Simulation summary

Task: estimate the B3LYP-D4/C-PCM result for the second intermediate in the aqueous cleavage of the Si-N bond of SiCl(OH)2-NHSiH3 (a cluster model of nitride with leftover Cl) by water (helped by NH3) (3 further explicit waters, etchant at 1 mol/L, associative path; at this point: adduct).
Answer: distance between the central Si and the leaving N 1.908 Å